Simulation summary

DFT-LDA predicts that wurtzite Al0.75Sc0.25N with Ca on 6.25% of the cation sites and compensating vacancies on 2.08% of the N sites (no applied stress, one SQS realization with cell contents Al33Sc12Ca3N47) (remark: the same calculation in r2SCAN+rVV10 missed its lab check) has a basal-plane high-frequency permittivity ε_∞,11, 3 ∥ c of 5.32 and an ε_zz^∞ (z ∥ c) of 5.61. rev-vdW-DF2 predicts that the band of the symmetric C-H stretch of CH3 bonded to Si (the higher in wavenumber of 2 such; one mode per cell) at the reacting site after the step O-H* + SiMe2(NMe2)2 → O-SiMe2(NMe2)* + HNMe2 on hydroxylated m-HfO2(-111) with 2.3 terminal and 2.3 bridging OH groups per nm² (supercell cross-section 1.3 nm²) (remark: not checked against measurements; the product may have lower forms) has an out-of-plane IR intensity per cell of 4.4 km/mol. DD-RSH-CAM predicts that substitutional copper on the aluminum site in magnesium aluminium oxide spinel (Fd-3m) (remark: this method missed its lab check on levels) has a ZPL (e⁻ capture at q = 0) of 5.45 eV, a reorganisation energy λ for electron capture by a centre of charge 0 of 1.52 eV, a mean phonon energy of the q → q − 1 electron-capture transition with q = 0 of 80 meV, a lower bound to the Huang-Rhys S factor for electron capture at a centre in charge state 0 of 18.9, a classical barrier for nonradiative electron capture in the 0 charge state of 2.53 eV and an emission peak energy for radiative electron capture in charge state 0 of 3.92 eV. transition-state theory on optB88-vdW//r²SCAN+rVV10 predicts that the reaction [C4H10O3P]* + MoCl5 → Cl* + [C4H10O3P]MoCl4* at a full inhibitor layer of butylphosphonic acid (bound by BuPO3H2 → PC4H10O3* + ½ H2; 5.4 per nm²), less one molecule per cell, on W (110), bare (surface cell area 1.48 nm², p = 10 Pa) (remark: not checked against measurements; from a constrained structure, not a true saddle; the adsorbed precursor is ionized, so this holds only at about one per cell; the reference layer relaxed to a lower form; the top may be a constrained point on the way into the layer; with estimated vibrations) has an Arrhenius E_a of the reaction from the adsorbed state at 400 °C of 0.44 eV, a decadic logarithm of the rate coefficient in s⁻¹ for reaction out of the adsorbed state at 400 °C of 8.1 and a log10 of the gross forward rate per site in s⁻¹ at 400 °C, not corrected for the reverse reaction of 4.1. DD-RSH-CAM + a hydrogenic model with r²SCAN's band mass gives a sodium interstitial in beta-carborundum (remark: a lower state may be missing; this method missed its lab check) an ε(+/0) − E_v of 2.40 eV and an E_c − ε(+/0) of 0.04 eV. r²SCAN+rVV10 predicts that Hf0.5Zr0.5O2 in the tetragonal P42/nmc structure with Ca replacing 3.12% of the cations, charge-balanced by vacancies on 1.56% of the O sites (Zr16Hf15CaO63 SQS supercell, one configuration, matched to the polar phase's (001) plane at -3% biaxial strain, own lowest-energy orientation) (remark: not checked against measurements) has an average ion-clamped dielectric constant ε_∞ of 4.88. transition-state theory on ωB97M-V//r²SCAN+rVV10 predicts that the etch step (*O)2SiF2 + HCl(g) → (*O)SiClF2 + *OH (HCl breaking the Si-O back bond) on OH-covered amorphous SiO2 (4.1 nm⁻²) (reactant-state bonds at one Si centre: r(Si–F) = 1.58/1.58 Å, r(Si–O) = 1.59/1.61 Å, cell area = 1.45 nm²) (remark: r2SCAN+rVV10 missed its lab check on barriers; one patch of a glass that a learned potential made; one site of one small amorphous model; the reference surface relaxed to a lower form; the surface is metastable, as it has a lower form) has a log10 of the rate in s⁻¹ at which a free site reacts over the barrier with the gas at 1 Torr, 25 °C of -17.2, a log10 of the rate in s⁻¹ at which a free site reacts over the barrier with the gas at 1 Torr, 250 °C of -8.9, a log10 of the rate in s⁻¹ at which a free site reacts over the barrier with the gas at 1 Torr, 600 °C of -4.4, a log10 k (k in s⁻¹) at 25 °C, starting from the adsorbed state of -12.3, a log10 k (k in s⁻¹) at 250 °C, starting from the adsorbed state of -2.1 and a log10 k (k in s⁻¹) at 600 °C, starting from the adsorbed state of 3.3. ωB97X-D3(BJ) gives the transition state of the gas-phase silylation Ru(EtCp)2 + SiH4 → Ru(EtCp)(SiH3) + EtCpH (singlet path, step 2 of 2; EtCpH: 1-ethylcyclopentadiene) a scissile Ru–C bond distance of 2.05 Å, a Ru-C MBO (bond broken on reaction) of 1.69, a scissile H–Si bond distance of 2.36 Å, a H-Si MBO (bond broken on reaction) of 0.13, a ruthenium–silicon distance for the bond that the reaction forms of 2.36 Å and a Mayer bond order for the ruthenium–silicon bond established in the course of the reaction of 0.83. r²SCAN+rVV10 gives the reaction O-H* + Ru(tmm)(CO)3 → O-Ru(CO)3(tmm·H)* (Ru(tmm)(CO)3 = tricarbonyl(trimethylenemethane)ruthenium) at a full inhibitor layer of acetic acid (bound by AcOH + OH* → C2H3O2* + H2O; 5.6 per nm²), less one molecule per cell, on Cu2O(100) with 5.6 bridging OH/nm² (model of native copper oxide) (simulation cell cross-section 1.43 nm²) (remark: other bonds change too) a Bader net atomic charge of the reacting O at the saddle point of -1.04 e, a Bader net atomic charge of the reacting H at the saddle point of 0.42 e, a Bader net atomic charge of the reacting Ru at the saddle point of 0.91 e and a Bader net atomic charge of the reacting C at the saddle point of -0.29 e. rev-vdW-DF2 predicts that CH2CH2OH/Mo(110) has a smallest bond length between C of the adsorbate and Mo of the surface of 2.33 Å, a smallest bond length between H of the adsorbate and Mo of the surface of 2.13 Å, a smallest bond length between O of the adsorbate and Mo of the surface of 2.32 Å, a longest carbon-hydrogen bond length in the adsorbate of 1.13 Å, an adsorbate C–C bond length of 1.50 Å and a C-O bond length of the adsorbed species of 1.51 Å. rev-vdW-DF2//r²SCAN+rVV10 predicts that the reaction N-H* + MoCl5 → N-MoCl4* + HCl on a-Si3N4 with 4.3 NH2/nm² and 4.3 NH/nm² (simulation cell cross-section 1.16 nm²) (remark: r2SCAN+rVV10 missed its lab check on barriers; its edge-sharing tetrahedra may be unusually reactive; one patch of a glass that a learned potential made; the slab has a lower form) has an E_TS relative to the separated reactants of -0.84 eV. r²SCAN+rVV10 gives monoclinic (P21/c) Hf0.5Zr0.5O2 with Ba on 6.25% of the cation sites and compensating vacancies on 3.12% of the O sites (clamped to the polar phase's (111) plane at +2% biaxial strain, in its own lowest orientation, one quasi-random Hf15Zr15Ba2O62 cell) a cell volume per cation of 34.21 Å^3 and an average in-plane normal stress, (σ_1 + σ_2)/2, tension positive of -1.7 GPa.